Computed values

| Crystal | Space group | Theory | Specific surface energy [J m-2] |
|---|---|---|---|
| Al₃CuTi₂(112̄3) | R3̄m, #166 | r²SCAN | 1.85 |